DFT results

At the HSE level, BaBeSiO4 (Cm) shows a calculated direct band gap of 6.38 eV and a calculated electronic band gap Eg with SOC included of 6.32 eV. According to HSE, MgZnS2 (P-4m2) has a net magnetization of 0.00 Bohr magnetons per atom.